Calculated properties

Cr2SiO6 (P4_2/mnm); r²SCAN; density 4.75 g/cm3; formation energy ΔE_cp relative to the most competing phases 87 meV atom⁻¹; cohesive energy E_c 5.56 eV per atom; electronic DOS g(E_F) 0.16 per eV per atom
NaNb3Se6 (P-62m); r2SCAN+rVV10; highest magnetic moment on any atom 0.36 μ_B; net magnetization 0.00 T; absolute DOS spin polarization at E_F 0.0 %; energetic preference for ferromagnetism over the lowest-lying alternative ordering -8 meV per magnetic atom
LiCaBi (P-62m); r2SCAN with spin-orbit coupling; valence-band-edge valley splitting calculated with r²SCAN 0.000 meV
AsCl5 (Pmmn); HSE; calculated bandgap 2.64 eV
Ni2PdCl6 (C2/m); r2SCAN+U; atomic volume 21.9 A^3/atom
Ca2Co4GaSi3 (P4mm); r²SCAN; density 5.15 g/cm3; formation energy ΔE_cp relative to the most competing phases 43 meV atom⁻¹; cohesive energy E_c 4.45 eV per atom; electronic DOS g(E_F) 0.40 per eV per atom
BaGdCuTe3 (Cmcm); r2SCAN+rVV10; highest magnetic moment on any atom 7.01 μ_B; net magnetization 0.00 T; energetic preference for ferromagnetism over the lowest-lying alternative ordering -4715 meV per magnetic atom
Na6SbOI (F-43m); r2SCAN+rVV10; calculated bandgap 0.65 eV
Ba4Mn2Nb2O11 (I4/mmm); GGA-PBEsol; net magnetic moment μ 0.00 μB per atom
Cs2LaTe2Cl (P-3m1); r2SCAN+rVV10; density 4.55 g/cm3; formation energy ΔE_cp relative to the most competing phases 15 meV atom⁻¹; cohesive energy E_c 3.96 eV per atom
TlSnI3 (Imma); r²SCAN; density 5.28 g/cm3; formation energy ΔE_cp relative to the most competing phases 38 meV atom⁻¹; cohesive energy E_c 2.41 eV per atom
V3AuN (Pm-3m); r²SCAN; density 9.48 g/cm3; formation energy ΔE_cp relative to the most competing phases -13 meV atom⁻¹; cohesive energy E_c 5.17 eV per atom; electronic DOS g(E_F) 0.72 per eV per atom